Simulation summary

1. GeP₆Pb₃Sn₂ [P31m, trigonal]: DFT-LDA (remark: doubtful: the cell and its end members may not have kept one structure) mixing energy relative to PbSnP₂ and PbGeP₂ in the P3m1 structure -4.394 meV/atom